Calculated properties

According to optB88-vdW//rev-vdW-DF2, the reaction cyclo[C(CH2CH)CH(O)CHCHCHCH]* → cyclo[C(CHCH)CH(O)CHCHCHCH]* + H* on Ru(10-11) (remark: not checked against measurements) has a reaction energy (each species adsorbed separately) of -0.46 eV.